Task: estimate the r2SCAN meta-GGA result for tetragonal ADA [No. 122].
Answer: minimum N–H interatomic distance 1.03 Å, minimum H–O interatomic distance 1.20 Å and minimum As–O interatomic distance 1.69 Å

Q: What does r2SCAN meta-GGA give for tetragonal Y₅Co₃ [No. 140]?
A: The shortest Co–Co distance is 2.17 Å and the minimum Y–Co interatomic distance is 2.90 Å.

Task: estimate the r2SCAN+U result for triclinic Ag₂MnAuCl₈ [No. 2].
Answer: minimum Mn–Cl interatomic distance 2.28 Å, minimum Au–Cl interatomic distance 2.33 Å and minimum Ag–Cl interatomic distance 2.60 Å

Q: What does r2SCAN+rVV10 give for Sr2LaN2 [R-3m]?
A: The minimum Sr–N interatomic distance is 2.58 Å and the minimum La–N interatomic distance is 2.65 Å.

Task: estimate the r2SCAN meta-GGA result for cubic LaPd₇ [No. 225].
Answer: minimum La–Pd interatomic distance 2.86 Å and shortest Pd–Pd distance 2.86 Å

Q: What does r2SCAN+rVV10 give for triclinic C₁₄H₁₄BrF₃O₂ [No. 2]?
A: The minimum H–O interatomic distance is 0.98 Å, the minimum C–H interatomic distance is 1.08 Å, the shortest C–C distance is 1.34 Å, the minimum C–F interatomic distance is 1.34 Å, the minimum C–O interatomic distance is 1.36 Å and the minimum C–Br interatomic distance is 1.90 Å.

Q: What does r2SCAN meta-GGA give for tetragonal CePdIn₅ [No. 123]?
A: The minimum Pd–In interatomic distance is 2.80 Å, the shortest In–In distance is 3.00 Å and the minimum Ce–In interatomic distance is 3.27 Å.

Q: What does r2SCAN+rVV10 give for triclinic C₁₂H₂₄Cl₄CuN₆O₈S₂ [No. 2]?
A: The minimum H–O interatomic distance is 0.97 Å, the minimum N–H interatomic distance is 1.01 Å, the minimum H–C interatomic distance is 1.08 Å, the minimum N–C interatomic distance is 1.35 Å, the shortest C–C distance is 1.38 Å and the minimum O–S interatomic distance is 1.46 Å.

Task: estimate the r2SCAN meta-GGA result for hexagonal Ho₅Ru₁₉P₁₂ [No. 189].
Answer: minimum Ru–P interatomic distance 2.26 Å, minimum Ho–P interatomic distance 2.96 Å and minimum Ho–Ru interatomic distance 3.02 Å

Task: estimate the r2SCAN+U result for triclinic TaV₂O₆ [No. 1].
Answer: minimum V–O interatomic distance 1.72 Å and minimum Ta–O interatomic distance 1.84 Å

Task: estimate the r2SCAN+rVV10 result for monoclinic Ba₆PSe₂Br₃ [No. 12].
Answer: minimum Ba–P interatomic distance 3.14 Å, minimum Ba–Se interatomic distance 3.23 Å and minimum Ba–Br interatomic distance 3.37 Å

Task: estimate the r2SCAN meta-GGA result for orthorhombic rubidium tetrafluoroaluminate [No. 59].
Answer: minimum Al–F interatomic distance 1.76 Å and minimum Rb–F interatomic distance 2.87 Å